{"compound": "Co", "space_group": "P6_3/mmc", "system": "in uniaxial strain normal to (10-10), lateral lattice held", "method": "r2SCAN meta-GGA", "remark": "past the first instability in PBEsol", "true stress at 45% tensile strain [GPa]": 31.3}
{"compound": "the gas-phase ligand exchange TiHCpCl2 + SiH4 → TiH2CpCl + SiH3Cl", "method": "transition-state theory with Eckart tunneling on ωB97M-V//ωB97X-D3(BJ)", "remark": "not checked against measurements", "log10 P_rxn (per collision, T = 100 °C, high-pressure limit)": -17.6, "log10 P_rxn (per collision, T = 200 °C, high-pressure limit)": -14.9, "log10 P_rxn (per collision, T = 300 °C, high-pressure limit)": -13.1, "log10 P_rxn (per collision, T = 400 °C, high-pressure limit)": -11.8}
{"compound": "Rh", "space_group": "Fm-3m", "system": "interstitial-interstitial H–N complex, 108-site supercell, 4.66 Å apart, sharing no host neighbours, H beside 6 Rh, N beside 6 Rh", "method": "r2SCAN meta-GGA", "remark": "not checked against measurements", "E_bind (> 0 attractive, < 0 repulsive) [eV]": -0.016}
{"compound": "thermal ALD cycle Ru(chd)(CO)3 / purge / NH3 / purge for Ru on Ru(10-15)", "system": "doses: 10 Pa for 2 s then 100 Pa for 10 s, with 5 s purges, chd: 1,3-cyclohexadiene", "method": "a mean-field microkinetic model on RPBE//rev-vdW-DF2 (worse than guessing on published processes)", "remark": "this model missed its lab check; every site acts as a step edge in the model; the precursor already loosens a ligand as it lands; the model has no sink for the precursor's carbon, so any that stays limits growth; unlimited, CVD-like growth from an endless supply of gas, with solid C favoured; not yet steady", "net growth per cycle of ruthenium at a deposition temperature of 300 °C [atoms/nm²]": 8.4}